DFT results

With r2SCAN, we obtain for Ca<sub>5</sub>Ti<sub>2</sub>N<sub>6</sub> (P-1, #2) a bulk over shear modulus of 2.09, a longitudinal sound speed of 6.95 km/s, a transverse sound speed of 3.76 km/s, a mean sound speed of 4.20 km/s, a Debye temperature of 507 K and a minimum lattice thermal conductivity of 1.3 W/(m K). With r²SCAN+rVV10, we obtain for HgReO<sub>4</sub>Cl (C2/m, #12) a mean Bader basin volume (Hg) of 21.3 Å³, a mean Bader basin volume (Re) of 11.6 Å³, a mean Bader basin volume (O) of 16.4 Å³ and a mean Bader basin volume (Cl) of 31.6 Å³. With r2SCAN, we obtain for LaCuC (C2/m, #12) a states at the Fermi level per eV per atom of its element (La 5d) of 0.91, a states at the Fermi level per eV per atom of its element (La 4f) of 0.10, a states at the Fermi level per eV per atom of its element (Cu 3d) of 0.077 and a states at the Fermi level per eV per atom of its element (C 2p) of 0.21. With r2SCAN, we obtain for 119Sn Mössbauer spectroscopy of Ag<sub>3</sub>ZnSn (P2<sub>1</sub>/m, #11) an isomer shift against CaSnO3 or SnO2 (Sn) of 2.28 mm/s, a quadrupole splitting (Sn) of 0.61 mm/s, a field gradient Vzz (Sn) of -7.21 ×10²¹ V/m² and a field gradient's asymmetry (Sn) of 0.27. Calculations on K<sub>2</sub>NaAlAs<sub>2</sub> (Ibam, #72) with r²SCAN+rVV10 yield an elastic constant (C44) of 12.1 GPa, an elastic constant (C55) of 26.2 GPa and an elastic constant (C66) of 13.3 GPa. With r²SCAN+rVV10, we obtain for C<sub>10</sub>H<sub>7</sub>BrN<sub>2</sub> (P2<sub>1</sub>/c, #14) a hole mass (at 9° from [10−1]) of 11 m_e and a hole mass (along [101]) of 20 m_e. Calculations on CsEuTaS<sub>4</sub> (P2<sub>1</sub>/m, #11) with r²SCAN+rVV10 yield a mean Bader charge (Cs) of 0.84 e, a mean Bader charge (Eu) of 1.55 e, a mean Bader charge (Ta) of 2.01 e and a mean Bader charge (S) of -1.10 e. With r2SCAN, we obtain for UZr<sub>3</sub>N<sub>4</sub> (P2/c, #13) a mean Bader basin volume (U) of 16.6 Å³, a mean Bader basin volume (Zr) of 11.8 Å³ and a mean Bader basin volume (N) of 12.3 Å³. With r2SCAN, we obtain for SrAg<sub>2</sub>Sn<sub>2</sub> (P4/nmm, #129) a states at the Fermi level per eV per atom of its element (Sr 4d) of 0.36, a states at the Fermi level per eV per atom of its element (Ag 4d) of 0.077, a states at the Fermi level per eV per atom of its element (Sn 5s) of 0.058 and a states at the Fermi level per eV per atom of its element (Sn 5p) of 0.58. Calculations on ScPd<sub>2</sub> (C2/m, #12) with r2SCAN yield a bulk modulus of 142 GPa. With r2SCAN, we obtain for L12 ScAl<sub>3</sub> (Pm-3m, #221) a field gradient Vzz (Sc) of 0.00 ×10²¹ V/m², a field gradient Vzz (Al) of 1.83 ×10²¹ V/m², a field gradient's asymmetry (Al) of 0.00, a quadrupole coupling size (Al) of 6.50 MHz and a highest NQR line (Al) of 1.95 MHz. Calculations on Pd7InS2 (I4/mmm) with r2SCAN yield a states at the Fermi level of 0.59 per eV per atom. With r2SCAN, we obtain for Rh<sub>4</sub>Ir<sub>4</sub>Pt<sub>5</sub> (I4/m, #87) a states at Fermi level with spin-orbit coupling of 1.26 per eV per atom and a cohesive energy with spin-orbit coupling of 5.58 eV/atom. Calculations on Li<sub>2</sub>SnSe<sub>3</sub> (Cc, #9) with r²SCAN+rVV10 yield a mean Bader basin volume (Li) of 3.8 Å³, a mean Bader basin volume (Sn) of 21.2 Å³ and a mean Bader basin volume (Se) of 40.9 Å³. With r2SCAN, we obtain for AgZn<sub>4</sub>Al<sub>5</sub> (C2/m, #12) a volume of 15.6 Å³ per atom. Calculations on TlK2RbI4 (P2/m, monoclinic) with r²SCAN+rVV10 yield an electrons per atom (filled shells, Tl 6p) of 0.9, an electrons per atom (filled shells, I 5p) of 5.6 and a band centre from the valence band top (filled shells, I 5p) of -0.97 eV.